Q: What does HSE06@PBE give for the (001) facet of α-magnesium hydride (P4₂/mnm) (15.0-Å-thick slab)?
A: The IP is 6.2 eV.

Task: estimate the MS2 result for the (11-20) facet of ordered Si₀.₅Sn₀.₅ (P6₃mc) (slab thickness 8.5 Å, H-passivated).
Answer: IP 5.0 eV